formula	symmetry	system	theory	substitutional energy [eV]
Sr3TaAl2O9	P-3m1	Ge substituting for Al, 1 in 6	HSE06 hybrid DFT	1.14